Computed values

According to HSE06, V_O with added H near the a-HfO2/a-SiO2 interface (5.5 Å from interface 1 on the amorphous SiO2 side) (remark: one site in one model; shallow levels aren't counted; the passivant doesn't stay bonded at the defect; its depth differs with its charge) has a stable charge with the Fermi level at the VBM of amorphous HfO2 of 3 e and a stable charge with the Fermi level at the CBM of amorphous HfO2 of -1 e.